DFT results

r2SCAN run on Sc9B3In2Sn (P-3m1) finished: energy of mixing from Sc3BIn and Sc3BSn in the Pm-3m structure = -4.479 meV/atom